First-principles data

BiPbPtO₆ in P312, #149
functional: DFT-LDA
calculated band gap: 0.00 eV

pyrochlore Sc2Si2O7 in Fd-3m, -2% biaxial strain in the (111) plane
functional: r²SCAN+D3(BJ)-ATM
calculated band gap: 4.28 eV

Bi₂Sr₂O₇ in Imma, #74, +0.5% biaxial strain parallel to (010)
functional: M08-SO
calculated band gap: 4.04 eV

Al4PAsSb2 in I-4
functional: M06-SX
calculated band gap: 1.75 eV

Mn₂VNb in Cmmm, #65
functional: MS2
calculated band gap: 0.00 eV

AlB₄N₄P in R3m, #160, under +3.6% shear between [112̄0] and [11̄00]
functional: HISS
remark: doubtful
calculated band gap: 0.61 eV

ordered Sc₁.₅Ga₀.₅YN₃ in P3m1, #156
functional: r²SCAN+D3(BJ)
calculated band gap: 1.54 eV

MgV2O6 in C2/m
functional: DD-r²SCANH
remark: doubtful: this method may have relaxed the cell to another structure than the given one
calculated band gap: 5.28 eV

ordered MgSe₀.₅Te₀.₅ in P3m1, #156, (0001) in-plane biaxial strain of -1.5%, no out-of-plane cell relaxation
functional: hybrid DFT (HSE06)
calculated band gap: 2.65 eV

Al₂InN₃ in P3m1, #156, +1.5% uniaxial strain parallel to [0001]
functional: PBEsol+D3(BJ)
calculated band gap: 1.12 eV

SnAg₅ in P6̄2m, #189, +2% biaxial strain parallel to (0001)
functional: hybrid DFT (HSE06)
calculated band gap: 0.00 eV

IrAlS in Pmn21, on the lattice of IrGaS
functional: hybrid DFT (HSE06)
calculated band gap: 1.23 eV

Zn₂Cd₃MgSe₆ in P3m1, #156, +0.8% biaxial strain parallel to (112̄0)
functional: hybrid DFT (HSE06)
calculated band gap: 1.74 eV

SnCo₂Mn in Fm3̄m, #225, +3% [110] uniaxial strain, lateral dimensions fixed
functional: DFT-LDA
calculated band gap: 0.00 eV

Co₂SrO₃ in Cmmm, #65
functional: hybrid DFT (HSE06)
remark: doubtful: the cell isn't fully relaxed
calculated band gap: 0.53 eV

FeTa₅ in P4/mmm, #123, -2.4% biaxial strain parallel to (100)
functional: hybrid DFT (HSE06)
calculated band gap: 0.00 eV

ordered CaCd₀.₅Zn₀.₅Se₂ in R3m, #160
functional: r²SCAN+D4
calculated band gap: 1.67 eV

Zr₂Te₃SeCl₄ in Cm, #8, under +1.5% shear between [100] and [010]
functional: r²SCAN0
calculated band gap: 2.31 eV

Sn₂YIn in P4/mmm, #123
functional: hybrid DFT (HSE06)
calculated band gap: 0.00 eV

Mg2PtRhCu4 in I4/mmm
functional: DFT (r2SCAN)
calculated band gap: 0.00 eV

ordered Mg₀.₂₅Zn₀.₇₅GeO₃ in C2, #5
functional: hybrid DFT (HSE06)
calculated band gap: 4.15 eV

ordered In₀.₂₅Ga₀.₇₅P₀.₅Sb₀.₅ in P4̄m2, #115, cell parameters taken from InGa₃P₂As₂
functional: DFT (r2SCAN)
calculated band gap: 0.24 eV

ScSeF in C2/m, on the lattice of InSeF
functional: DD-RSH-CAM
calculated band gap: 3.96 eV

FeNb₂Ta₂ in I4/mmm, #139
functional: hybrid DFT (HSE06)
calculated band gap: 0.00 eV

AlGa2P2Sb in Cm, -1% biaxial strain in the (100) plane
functional: hybrid DFT (HSE06)
calculated band gap: 1.36 eV

ordered Ba₂In₁.₅Ga₁.₅Si in Imm2, #44
functional: vdW-DF2
calculated band gap: 0.00 eV

MoTi₃C₂N₂ in Cmmm, #65
functional: DFT (r2SCAN)
calculated band gap: 0.00 eV

InAg₃Au₂ in P6̄m2, #187
functional: DFT-LDA
calculated band gap: 0.00 eV

ordered CaSe₀.₂₅Te₀.₇₅ in Cmmm, #65, +1.5% uniaxial strain parallel to [010]
functional: DFT-LDA
calculated band gap: 1.41 eV

Cu₃Ag₂Mo₃ in Amm2, #38
functional: DFT (PBEsol)
calculated band gap: 0.00 eV

MgCsSbCl₆ in P312, #149
functional: hybrid DFT (HSE06)
calculated band gap: 4.32 eV

CsKAgF5 in Pmmm
functional: DFT (r2SCAN)
calculated band gap: 0.00 eV